First-principles data

[r2SCAN] Ag in Fm-3m (remark: not checked against measurements): bulk ballistic conductance per area at 300 K (along [111]) = 0.865 ×10¹⁵ S/m²
[PBEsol on rescaled r2SCAN geometries] ruthenium monosilicide in Pm-3m (remark: not checked against measurements): bulk ballistic conductance per area at 300 K (along [001]) = 0.455 ×10¹⁵ S/m²
[PBEsol on rescaled r2SCAN geometries] metallic rhodium in Fm-3m (remark: not checked against measurements): bulk ballistic conductance per area at 300 K (along [1-10]) = 2.33 ×10¹⁵ S/m²
[r2SCAN] TaAs in I41md (remark: not checked against measurements): bulk ballistic conductance per area at 300 K (along [11-1]) = 0.0246 ×10¹⁵ S/m²
[PBEsol on rescaled r2SCAN geometries] CuAl2 in I4/mcm (remark: not checked against measurements): bulk ballistic conductance per area at 300 K (along [010]) = 0.954 ×10¹⁵ S/m²
[PBEsol + non-self-consistent spin-orbit coupling on rescaled r2SCAN geometries] wolfram in Im-3m (remark: not checked against measurements): bulk ballistic conductance per area at 300 K (along [10-1]) = 0.824 ×10¹⁵ S/m²
[r2SCAN] titanium trialuminide in I4/mmm, TiAl3 prototype, Pearson symbol tI8 (remark: not checked against measurements): bulk ballistic conductance per area at 300 K (along [010]) = 0.551 ×10¹⁵ S/m²
[RPBE on rescaled r2SCAN geometries] ruthenium monoaluminide in Pm-3m (remark: not checked against measurements): bulk ballistic conductance per area at 300 K (along [010]) = 1.24 ×10¹⁵ S/m²
[PBEsol] CoAl in Pm-3m (remark: not checked against measurements): bulk ballistic conductance per area at 300 K (along [1-21]) = 0.447 ×10¹⁵ S/m²
[RPBE on rescaled PBEsol geometries] Co in Fm-3m (remark: not checked against measurements): bulk ballistic conductance per area at 300 K (along [1-10]) = 1.59 ×10¹⁵ S/m²
[PBEsol + non-self-consistent spin-orbit coupling on rescaled r2SCAN geometries] molybdenum in Im-3m (remark: not checked against measurements): bulk ballistic conductance per area at 300 K (along [001]) = 1.30 ×10¹⁵ S/m²
[RPBE on rescaled r2SCAN geometries] dipalladium silicide in P-62m (remark: not checked against measurements): bulk ballistic conductance per area at 300 K (along [2-1-10]) = 0.359 ×10¹⁵ S/m²
[RPBE on rescaled r2SCAN geometries] TaP in I41md (remark: not checked against measurements): bulk ballistic conductance per area at 300 K (along [110]) = 0.0534 ×10¹⁵ S/m²
[PBEsol + non-self-consistent spin-orbit coupling on rescaled r2SCAN geometries] iridium in Fm-3m (remark: not checked against measurements): bulk ballistic conductance per area at 300 K (along [001]) = 1.95 ×10¹⁵ S/m²